Ba2CN2O (R-3m) / MACE-MPA-0 (machine-learned potential) / volume 20.8 Å³ per atom
Ga2PSb (R3m), -1.2% biaxial strain in the (0001) plane / r²SCAN+rVV10 / volume 23.7 Å³ per atom
Bi2GeO5 (Cmc21) / r²SCAN (remark: without LO-TO splitting) / highest optical phonon frequency at Γ 855 cm^-1
NiPdAgIn (Pmmm) / MACE-MPA-0 (machine-learned potential) (remark: without LO-TO splitting) / highest optical phonon frequency at Γ 180 cm^-1
Ba2CdB2O6 (C2/m) / r²SCAN+D3(BJ)-ATM / computed E_gap 4.02 eV
Sc3Hf2ZrP6 (C2/m) / MACE-MPA-0 (machine-learned potential) / G_Hill 81.89 GPa / VRH Young's modulus 197.2 GPa / frequency of the highest optical mode at Γ in the computed cell 348.8 cm^-1 / alloy formation enthalpy from the R-3m parent compounds ScHfP2 and ScZrP2 0.11 meV atom⁻¹ / isotropic Poisson ratio (VRH) 0.204 / polycrystalline longitudinal elastic wave velocity vl 6.121 km/s
YHfB4 (P6/mmm) / HSE / min. optical phonon freq. at Γ (imag. as negative) 174.1 cm^-1
Cu2HgZrSe2Te2 (Fmm2), -1% biaxial strain in the (100) plane / LDA / elastic strain energy 1.387 meV atom⁻¹ / average in-plane normal stress (+ tensile, − compressive) -0.849 GPa
HfTi2GeC4 (P3m1) / GGA-PBEsol / bulk elastic modulus 163 GPa
Hf4ZnAlC2 (P-6m2) / SevenNet-0 (machine-learned potential) / min. optical phonon freq. at Γ (imag. as negative) 36.07 cm^-1
Sr4Cd4SiGe3 (I4mm), on the lattice of Ca4Cd4SiGe3 / GGA-PBEsol / electronic DOS in a window of about ±0.4 eV centered on the Fermi energy 0.268 states/eV per atom
Li2H4O2BrI (Pmm2) / r²SCAN / computed E_gap 4.46 eV
LaYMn2Rh2P4 (C222) / MACE-MPA-0 (machine-learned potential) / bulk elastic modulus 112 GPa
TaNi2Cu (I-4m2) / EAM (force field) / elastic stiffness coefficient c44 93.99 GPa / isotropic Poisson ratio (VRH) 0.334
YPt2Cu (P4/mmm) / LDA / volume 15.8 Å³ per atom
KLaTi2O6 (C2/m), -1% uniaxial deformation along [010] / GGA-PBEsol / computed E_gap 3.50 eV
LaScNi2Sn2 (P-3m1), under an applied pressure of 1 GPa / HISS / electronic DOS in a window of about ±0.2 eV centered on the Fermi energy 0.292 states/eV per atom
Zn6S5O (Pm) / GGA-PBEsol / formation energy per atom -0.88 eV/atom
Ta2SiP (P4mm), with the lattice vectors of W2SiP / r²SCAN / average nearest-neighbour interatomic distance 2.535 Å / Ta-site bond length averaged over the 14 nearest neighbours 2.833 Å
PtCuGa (P63/mmc) / TASK / computed E_gap 0.00 eV
Sr2PdZnN (P4/mmm) / HSE / computed E_gap 0.00 eV
K2MnCl4Br2 (I4/mmm), +2.4% (001) biaxial strain, out-of-plane dimension fixed / r²SCAN+rVV10 / net magnetization 0.33 μB per atom
LuCuSe2 (Pnma), with the lattice vectors of ScCuSe2 / HSE / computed E_gap 2.02 eV
inverse Heusler Mn2FeAl (F-43m), on the lattice of Mn2FeGa / HSE (remark: doubtful) / min. optical phonon freq. at Γ (imag. as negative) 155.6 cm^-1